Calculated properties

Q: What does GGA-PBE give for monoclinic Co₂GeSi(001) in P2₁ (film thickness 4.5 Å)?
A: The mean nearest-neighbour (NN) spacing is 2.292 Å, the film thickness measured between the outermost atomic centers is 3.743 Å and the separation of the closest pair of atoms is 2.220 Å.

Q: What does LDA give for a film with its surfaces parallel to the (110) planes of Au₂Al (approx. thickness 9 Å, Zn instead of the outermost Al)?
A: The mean nearest-neighbour (NN) spacing is 2.680 Å, the vertical height h between the lowest and highest atoms is 7.064 Å and the nearest-neighbour separation between a substitutional atom and the host film is 2.711 Å.

Task: estimate the GGA-PBEsol result for NaCl-type tin selenide(001) (film thickness 14.9 Å).
Answer: mean nearest-neighbour (NN) spacing 2.839 Å, film thickness measured between the outermost atomic centers 11.72 Å and separation of the closest pair of atoms 2.797 Å

Task: estimate the GGA-PBE result for orthorhombic Cd₃SSeTe(100) in Imm2 (film thickness 4.4 Å).
Answer: mean nearest-neighbour (NN) spacing 2.580 Å, film thickness measured between the outermost atomic centers 4.420 Å and separation of the closest pair of atoms 2.476 Å